Calculated properties

Sr8Zr2Ta19Fe19Co2Sb21S8 (P3m1) / DFT-r2SCAN / volume 19 Å3/atom
TaTc (Pm-3m, No. 221) / DFT-r2SCAN / intermediate-to-maximum principal plasma frequency ratio 1 / α_sol (flat surface) 43 % / visible light transmittance of a film 10 nm thick 8 % / −ε′/ε″ (633 nm) 0.00 / R(633 nm) 59 % / difference in %R between polarizations (λ = 633 nm) 0 points
Be2Si3O8 (C2, No. 5) / DFT-r2SCAN / density 2.51 g/cm³ / formation energy ΔEcp relative to the most competing phases 46 meV atom⁻¹ / cohesive energy of the solid 6.38 eV per atom
Fe6SiB2 (Immm, No. 71) / DFT-r2SCAN / volume 10 Å3/atom